## surface reaction CH2C(C)CC_ads → CH2CCC_ads + C_ads over Ru(0001)
harmonic transition-state theory on optB88-vdW//rev-vdW-DF2 results
remark: the same calculation in rev-vdW-DF2 missed its lab check on barriers
log10 of the forward rate constant in s⁻¹ (200 °C): 1.3
log10 of the forward rate constant in s⁻¹ (300 °C): 3.5
log10 of the forward rate constant in s⁻¹ (400 °C): 5.0
log10 of the backward rate constant in s⁻¹ (300 °C, per site at unit coverages): 1.2

## the reaction CH2CC* → CHCC* + H* on Mo(110)
harmonic transition-state theory on rev-vdW-DF2 results
remark: this method missed its lab check on barriers
log10 of the forward rate constant in s⁻¹ (200 °C): 8.1
log10 of the forward rate constant in s⁻¹ (300 °C): 8.9
log10 of the forward rate constant in s⁻¹ (400 °C): 9.5
log10 of the backward rate constant in s⁻¹ (300 °C, per site at unit coverages): 4.6